the aqueous cleavage of the Zn-Te bond of Zn(OH)(H2O)2-TeH (a cluster model of ZnTe) by H3PO4, 3 further explicit waters, etchant at 1 mol/L, a path on which the metal first binds the new group; LC-ωPBE-D3(BJ)/SMD//B3LYP-D4 (remark: this method missed its lab check; includes the metal's uptake of water; the metal may hold too few waters); complexation free energy at 25 °C (reactant complex minus separated reactants): -39.3 kJ/mol; Gibbs energy of activation Δ‡G for TS1 measured from the isolated reactants (formation of the Zn-O bond, 25 °C): -14.2 kJ/mol; Gibbs energy with respect to the infinitely separated reactants of the intermediate with the bond intact and a new group other than water coordinated to the metal at 25 °C: -55.9 kJ/mol; ΔG of TS2 vs. separated reactants (Zn–Te cleavage, 25 °C): -10.9 kJ/mol; ΔG(separated reactants → product complex) at 25 °C: -18.3 kJ/mol
breaking of the Hf-O bond in a cluster model of HfO2, HfF3-OHf(OH)3, on reaction with H3PO4 in the aqueous phase, extra explicit waters: 3, etchant: 1 M, path: new group binds to the metal first; ωB97M-V/SMD//B3LYP-D4 (remark: this method missed its lab check; includes the metal's uptake of water; the metal may hold too few waters; forms with a further bridge, which can be much lower, were left out); complexation free energy at 25 °C (reactant complex minus separated reactants): -111.1 kJ/mol; G(first intermediate) − G(separated reactants) at 25 °C (intermediate with the bond intact and a new non-water group on the metal): -158.7 kJ/mol; ΔG of TS2 vs. separated reactants (H transfer, 25 °C): -142.2 kJ/mol; G_rel of intermediate 2 after coordination of a new non-water ligand to the metal and before bond cleavage (25 °C, reference: separated reactants): -169.4 kJ/mol; relative Gibbs energy of TS3 (Hf-O scission, 25 °C, separated reactants = 0): -116.2 kJ/mol; ΔG(separated reactants → product complex) at 25 °C: -127.5 kJ/mol
breaking of the Si-O bond in a cluster model of SiO2, Si(OSiH3)F2-OSiH3, on reaction with H3PO4 in the aqueous phase, associative path, 1 extra explicit water, 1 M etchant; ωB97M-V/C-PCM//B3LYP-D4 (remark: this method missed its lab check); complexation free energy at 25 °C (reactant complex minus separated reactants): 29.7 kJ/mol; Gibbs energy of activation Δ‡G for TS1 measured from the isolated reactants (formation of the Si-O bond, 25 °C): 38.7 kJ/mol; Gibbs free energy of the intermediate (adduct) relative to the separated reactants at 25 °C: 33.0 kJ/mol; free-energy change from the separated reactants to the second transition state (Si–O bond scission accompanied by hydrogen transfer) at 25 °C: 57.0 kJ/mol; ΔG(separated reactants → product complex) at 25 °C: 43.8 kJ/mol
aqueous reaction of the H2PO4⁻ ion with Ti(OH)3-NHTi(OH)3 (a model cluster for the oxidised surface of titanium nitride) that breaks the Ti–N bond, extra explicit waters: 3, etchant: 1 M, path: new group binds to the metal first; r2SCAN-D4/SMD//B3LYP-D4 (remark: this method missed its lab check; includes the metal's uptake of water; the metal may hold too few waters; forms with a further bridge, which can be much lower, were left out); complexation free energy at 25 °C (reactant complex minus separated reactants): -37.6 kJ/mol; Gibbs energy of activation Δ‡G for TS1 measured from the isolated reactants (formation of the Ti-O bond, 25 °C): -20.3 kJ/mol; G(first intermediate) − G(separated reactants) at 25 °C (intermediate with the bond intact and a new non-water group on the metal): -80.0 kJ/mol; free energy of the second transition state (formation of the Ti–O bond) relative to the isolated reactants at 25 °C: -49.8 kJ/mol; G_rel of intermediate 2 after coordination of a new non-water ligand to the metal and before bond cleavage (25 °C, reference: separated reactants): -72.1 kJ/mol; relative Gibbs energy of TS3 (Ti-N scission, 25 °C, separated reactants = 0): -51.7 kJ/mol
aqueous-phase reaction of H3PO4, aided by H3O⁺, with the silicon nitride model compound Si(NHSiH3)3-NH2 to break the Si–N bond, associative reaction path, 1 M etchant as a preformed complex, 3 added explicit waters; LC-ωPBE-D3(BJ)/SMD//B3LYP-D4 (remark: this method missed its lab check); complexation free energy at 25 °C (reactant complex minus separated reactants): -18.1 kJ/mol; Gibbs energy of activation Δ‡G for TS1 measured from the isolated reactants (formation of the Si-O bond, 25 °C): -9.7 kJ/mol; Gibbs free energy of the first intermediate (adduct) relative to the separated reactants at 25 °C: -25.2 kJ/mol; ΔG of TS2 vs. separated reactants (H transfer, 25 °C): -28.2 kJ/mol; Gibbs free energy of the second intermediate (adduct) relative to the separated reactants at 25 °C: -52.2 kJ/mol; relative Gibbs energy of TS3 (Si-N scission, 25 °C, separated reactants = 0): -32.9 kJ/mol
aqueous oxidation of the Si-Sb bond of SiH2(OH)-SbH2 (a cluster model of antimony-doped silicon) by H2O2 with NH3, 3 additional explicit water molecules, 1 M preassociated etchant, stepwise oxidation; ωB97M-V/SMD//B3LYP-D4 (remark: this method missed its lab check); complexation free energy at 25 °C (reactant complex minus separated reactants): 23.1 kJ/mol; Gibbs energy of activation Δ‡G for TS1 measured from the isolated reactants (formation of the Si-O bond, 25 °C): 48.4 kJ/mol; Gibbs free energy of the first intermediate (adduct) relative to the separated reactants at 25 °C: 29.8 kJ/mol; ΔG of the second intermediate vs. separated reactants (bond broken, new group bound to the center, 25 °C): 11.6 kJ/mol; Gibbs energy of the third transition state relative to the separated reactants (Sb-O forms, O-O breaks and H transfer, 25 °C): 30.3 kJ/mol; ΔG(separated reactants → product complex) at 25 °C: -414.9 kJ/mol
OH⁻ attack on a ScF2(H2O)-NHSc(OH)2(H2O) cluster representing ScN with Sc–N bond rupture in aqueous medium, microsolvated by 3 additional H2O, c(etchant) = 1 mol/L, bond hydrolysis; ωB97M-V/C-PCM//B3LYP-D4 (remark: this method missed its lab check; includes the metal's uptake of water; the metal may hold too few waters; forms with a further bridge, which can be much lower, were left out); complexation free energy at 25 °C (reactant complex minus separated reactants): -144.5 kJ/mol; Gibbs free energy of the TS relative to separated reactants, Sc-N cleavage with H transfer, at 25 °C: -95.4 kJ/mol; ΔG(separated reactants → product complex) at 25 °C: -201.2 kJ/mol
aqueous-phase reaction of OH⁻ and N(CH3)4⁺ with the silicon cluster model Si(SiH3)3-SiH3 that breaks the Si–Si bond, associative reaction path, 1 M etchant as a preformed complex, 3 added explicit waters; ωB97M-V/SMD//B3LYP-D4 (remark: this method missed its lab check); complexation free energy at 25 °C (reactant complex minus separated reactants): 29.6 kJ/mol; Gibbs energy of activation Δ‡G for TS1 measured from the isolated reactants (formation of the Si-O bond, 25 °C): 46.4 kJ/mol; Gibbs free energy of the first intermediate (adduct) relative to the separated reactants at 25 °C: 37.4 kJ/mol; ΔG(TS2, Si–Si cleavage) vs. separated reactants at 25 °C: 59.4 kJ/mol; ΔG of the second intermediate vs. separated reactants (bond broken, new group bound to the center, 25 °C): 46.2 kJ/mol; free energy of the H-transfer transition state TS3 relative to the isolated reactants at 25 °C: 48.1 kJ/mol